## reaction Ni(Cp)* → Ni* + (Cp)* on Ni(111)
harmonic transition-state theory on r²SCAN+rVV10//rev-vdW-DF2 results
remark: the same calculation in rev-vdW-DF2 missed its lab check on barriers
log10(k_f/s⁻¹) at 200 °C: 7.3
log10(k_f/s⁻¹) at 300 °C: 8.0
log10(k_f/s⁻¹) at 400 °C: 8.6
log10 k_b (s⁻¹ per site, unit coverages) at 300 °C: 9.7

## beta-Si3N4, B–C defect pair (B(Si)–C(N)), charge +1, C1 symmetry, atom: the defect's B, with 3 N as neighbours
r²SCAN results
Einstein frequency along the stiffest axis (all other atoms fixed): 958 cm⁻¹
Einstein wavenumber along the intermediate principal axis (all other atoms fixed): 929 cm⁻¹
lowest vibrational wavenumber from the single-atom partial Hessian (all other atoms frozen): 564 cm⁻¹

## α-cristobalite SiO2(101) with 4.9 single Si-OH groups per nm², reaction O-AlMe2* + H → O-AlMe(CH2)* + H2 (hydrogen abstraction by a radical; following O-H* + AlMe3 → O-AlMe2* + CH4; the grafted Al is bonded to one O and one OH of the surface), 1.63 nm² slab cell
HSE06-D3(BJ)//r²SCAN+rVV10 results
remark: not checked against measurements
E_ads of the unreacted molecule (negative = bound): -0.01 eV
overall reaction energy, from separated reactants to separated products: -0.08 eV
product-complex energy relative to the separated reactants (products adsorbed, not yet desorbed): -0.17 eV
energy needed to release the adsorbed product into the gas phase: 0.09 eV

## gas-phase reaction Ru(dmae)2 → Ru(dmae) + dmae, dmae: 2-dimethylaminoethoxo
ωB97M(2)//PBE0-D3(BJ) results
remark: not checked against measurements; a ground state's spin is unsure
BDE_298: 519.0 kJ/mol